r2SCAN molecular dynamics run on Cu(111) without adsorbates, one impact of a neutral 50 eV Ar atom, incident at 75° from the normal, on a line that passes 1.68 Å from Cu at the top and 0.98 Å from Cu at the top, slab at 0 K (remark: not checked against measurements; one trajectory, not a mean) finished: final count N_broken of broken slab bonds = 0.00
r2SCAN run on rutile (titania), iridium substitutional on titanium, net spin 2 μB at charge +3 and 3 μB at charge +2 (remark: the spin is unsure; depends on the cell's size; the host also self-traps holes; such energies were too low in their lab check) finished: vertical valence-band-to-defect transition energy, initial charge +3 = 0.63 eV